## cubic gallium phosphide GaP (space group F-43m), extrinsic Frank partial, Burgers vector 1/3⟨111⟩, line along ⟨110⟩, fault plane (111), lowest core structure found, dipole array with cores 19 Å apart
r2SCAN results
remark: not checked against measurements; the cell has little or no gap, so it may not be converged
shortest Ga–P bond in the Ga dislocation core: 2.28 Å
largest Ga–P bond distance at the Ga core: 2.56 Å
d_min(Ga-Ga) at the Ga core: 2.49 Å
maximum Ga–Ga bond length at the Ga core: 2.57 Å